When GeGa2Se2Te2 in No. 119 is calculated with SevenNet-0 (machine-learned potential) (remark: without LO-TO splitting), the highest phonon wavenumber at q = 0 (without LO–TO splitting) is 235 cm⁻¹. When B2NSb in P-6m2 is calculated with rev-vdW-DF2 (remark: without LO-TO splitting), the highest phonon wavenumber at q = 0 (without LO–TO splitting) is 1026 cm⁻¹.